Simulation summary

1. baddeleyite-type hafnium dioxide, defect pair of an Al dopant on a Hf site and a S dopant on an O site, charge 0, spin 1/2, on the O site with 3 Hf at a mean 2.08 Å, about C1 symmetry, nucleus: O with 3 Hf at 2.09 to 2.12 Å, 3.04 Å from the atom with the most spin: PBEsol on HSE06 geometries (remark: this charge is never the stable one) isotropic ¹⁷O hyperfine constant A_iso -3.51 MHz, electron–nuclear dipolar coupling constant T for ¹⁷O (A∥ = A_iso + 2T) -3.54 MHz, ¹⁷O C_Q 1.44 MHz, Voronoi atomic spin population ρ 0.025 electrons
2. monoclinic zirconium oxide, defect pair of a Ti dopant on a Zr site and an O vacancy, charge -1, spin 1/2, on the O site with 3 Zr at a mean 2.09 Å, about C1 symmetry, nucleus: O with 3 Zr at 2.12 to 2.20 Å and 1 Ti at 2.40 Å, 2.4 Å from the atom with the most spin: DD-PBE0 on HSE06 geometries isotropic ¹⁷O hyperfine constant A_iso -6.04 MHz, electron–nuclear dipolar coupling constant T for ¹⁷O (A∥ = A_iso + 2T) -0.65 MHz, ¹⁷O C_Q -0.83 MHz, Voronoi atomic spin population ρ 0.010 electrons
3. sapphire (aluminium oxide), defect pair of a Ca dopant on an Al site and a N dopant on an O site, charge -1, spin 1/2, about C1 symmetry, nucleus: O with 3 Al at 1.81 to 1.93 Å and 1 Ca at 2.29 Å, 2.72 Å from the atom with the most spin: r2SCAN on HSE06 geometries (remark: in a test radical the isotropic part was over 25% off the all-electron value) isotropic ¹⁷O hyperfine constant A_iso -4.59 MHz, electron–nuclear dipolar coupling constant T for ¹⁷O (A∥ = A_iso + 2T) -2.40 MHz
4. HfZrO4 (HZO) (Pc), defect pair of a Mg dopant on a Hf site and a W dopant on a Hf site, polar orthorhombic phase, Hf and Zr in alternate (001) planes, charge -1, spin 1/2, about C1 symmetry, nucleus: O with 1 W at 1.92 Å and 2 Zr at 2.11 to 2.19 Å, 1.92 Å from the atom with the most spin: HSE06 isotropic ¹⁷O hyperfine constant A_iso 2.84 MHz, electron–nuclear dipolar coupling constant T for ¹⁷O (A∥ = A_iso + 2T) -4.32 MHz, Voronoi atomic spin population ρ 0.021 electrons, l = 1 component of the spin population in the atom's PAW sphere -0.001 electrons
5. B1 magnesia, defect pair of a Ti dopant on a Mg site and a Mg vacancy, charge -2, spin 1, about C2v symmetry, nucleus: O with 4 Mg at 1.98 to 2.06 Å and 1 Ti at 2.09 Å, 2.09 Å from the atom with the most spin, mean of 2 alike: PBEsol on HSE06 geometries isotropic ¹⁷O hyperfine constant A_iso 1.86 MHz, electron–nuclear dipolar coupling constant T for ¹⁷O (A∥ = A_iso + 2T) -2.44 MHz, ¹⁷O C_Q 0.89 MHz, Voronoi atomic spin population ρ 0.035 electrons
6. HfSiO4 (I41/amd), Al on Si's site next to Y on Hf's site, charge -1, spin 1/2, about Cs symmetry, nucleus: O with 1 Al at 1.79 Å, 1 Hf at 2.26 Å and 1 Y at 2.28 Å, with the most spin: HSE06 isotropic ¹⁷O hyperfine constant A_iso -43.6 MHz, electron–nuclear dipolar coupling constant T for ¹⁷O (A∥ = A_iso + 2T) -127 MHz, ¹⁷O C_Q -15.2 MHz, EFG asymmetry parameter η 0.08, Voronoi atomic spin population ρ 0.862 electrons, s-orbital spin population in the atom's PAW sphere 0.012 electrons
7. beta-gallia (C2/m), defect pair of a C dopant on an O site and a Sn dopant on a Ga site, charge 0, spin 1/2, on the Ga site with 6 O at a mean 2.00 Å and the O site with 3 Ga at a mean 1.87 Å, about Cs symmetry, nucleus: O with 3 Ga at 1.86 to 1.95 Å, 2.99 Å from the atom with the most spin, mean of 2 alike: HSE06 (remark: this charge is never the stable one) isotropic ¹⁷O hyperfine constant A_iso -6.22 MHz, electron–nuclear dipolar coupling constant T for ¹⁷O (A∥ = A_iso + 2T) -2.41 MHz, ¹⁷O C_Q 4.98 MHz, EFG asymmetry parameter η 0.24, Voronoi atomic spin population ρ 0.013 electrons, s-orbital spin population in the atom's PAW sphere 0.001 electrons